Computed values

InMo2S4 (R32)
functional: a learned potential, on a structure that the potential relaxed and DFT didn't
volume of the MLFF-optimized structure without DFT optimization: 19.04 Å³ per atom
ΔEf with both energy and relaxation from an ML potential instead of DFT: -0.757 eV atom⁻¹
ΔE_MLIP vs. competing phases (MLIP-relaxed, not DFT-relaxed): 53 meV per atom

Mg₅Sc₆Si₄ (Immm)
functional: a learned potential, on a structure that the potential relaxed and DFT didn't
volume of the MLFF-optimized structure without DFT optimization: 20.67 Å³ per atom
ΔEf with both energy and relaxation from an ML potential instead of DFT: -0.351 eV atom⁻¹
ΔE_MLIP vs. competing phases (MLIP-relaxed, not DFT-relaxed): 179 meV per atom

ScSiSe (P4/nmm)
functional: a learned potential, on a structure that the potential relaxed and DFT didn't
volume of the MLFF-optimized structure without DFT optimization: 18.29 Å³ per atom
ΔEf with both energy and relaxation from an ML potential instead of DFT: -1.131 eV atom⁻¹
ΔE_MLIP vs. competing phases (MLIP-relaxed, not DFT-relaxed): 137 meV per atom

W₄Ta₅S₂ (I4/mmm)
functional: a learned potential, on a structure that the potential relaxed and DFT didn't
volume of the MLFF-optimized structure without DFT optimization: 16.55 Å³ per atom
ΔEf with both energy and relaxation from an ML potential instead of DFT: -0.370 eV atom⁻¹
ΔE_MLIP vs. competing phases (MLIP-relaxed, not DFT-relaxed): 94 meV per atom

Mn4Sb8O17 (P1)
functional: a learned potential, on a structure that the potential relaxed and DFT didn't
volume of the MLFF-optimized structure without DFT optimization: 15.33 Å³ per atom
ΔEf with both energy and relaxation from an ML potential instead of DFT: -1.642 eV atom⁻¹
ΔE_MLIP vs. competing phases (MLIP-relaxed, not DFT-relaxed): 61 meV per atom

Mo₃K₃O₁₁H (Pc)
functional: a learned potential, on a structure that the potential relaxed and DFT didn't
volume of the MLFF-optimized structure without DFT optimization: 16.64 Å³ per atom
ΔEf with both energy and relaxation from an ML potential instead of DFT: -2.025 eV atom⁻¹
ΔE_MLIP vs. competing phases (MLIP-relaxed, not DFT-relaxed): 64 meV per atom

LiSi₂N₃ (Cc)
functional: a learned potential, on a structure that the potential relaxed and DFT didn't
volume of the MLFF-optimized structure without DFT optimization: 9.39 Å³ per atom
ΔEf with both energy and relaxation from an ML potential instead of DFT: -1.209 eV atom⁻¹
ΔE_MLIP vs. competing phases (MLIP-relaxed, not DFT-relaxed): 89 meV per atom

SnCd₃Ni₄ (Im-3m)
functional: a learned potential, on a structure that the potential relaxed and DFT didn't
volume of the MLFF-optimized structure without DFT optimization: 14.72 Å³ per atom
ΔEf with both energy and relaxation from an ML potential instead of DFT: -0.092 eV atom⁻¹
ΔE_MLIP vs. competing phases (MLIP-relaxed, not DFT-relaxed): 59 meV per atom

Au₅NiTa₃Ti₁₂C₁₂ (P31m)
functional: a learned potential, on a structure that the potential relaxed and DFT didn't
volume of the MLFF-optimized structure without DFT optimization: 12.07 Å³ per atom
ΔEf with both energy and relaxation from an ML potential instead of DFT: -0.733 eV atom⁻¹
ΔE_MLIP vs. competing phases (MLIP-relaxed, not DFT-relaxed): 64 meV per atom

Cu5TeS2 (P1)
functional: a learned potential, on a structure that the potential relaxed and DFT didn't
volume of the MLFF-optimized structure without DFT optimization: 16.44 Å³ per atom
ΔEf with both energy and relaxation from an ML potential instead of DFT: -0.136 eV atom⁻¹
ΔE_MLIP vs. competing phases (MLIP-relaxed, not DFT-relaxed): 72 meV per atom

Sr4W3O13 (P-1)
functional: a learned potential, on a structure that the potential relaxed and DFT didn't
volume of the MLFF-optimized structure without DFT optimization: 15.24 Å³ per atom
ΔEf with both energy and relaxation from an ML potential instead of DFT: -2.856 eV atom⁻¹
ΔE_MLIP vs. competing phases (MLIP-relaxed, not DFT-relaxed): 55 meV per atom

Zr₇K₂N₁₀ (C2/m)
functional: a learned potential, on a structure that the potential relaxed and DFT didn't
volume of the MLFF-optimized structure without DFT optimization: 14.25 Å³ per atom
ΔEf with both energy and relaxation from an ML potential instead of DFT: -1.430 eV atom⁻¹
ΔE_MLIP vs. competing phases (MLIP-relaxed, not DFT-relaxed): 84 meV per atom